Calculations on orthorhombic BeZnSi2O6 (Ibam) with r²SCAN yield an energy separation ΔE to the next valence band of 0.05 eV.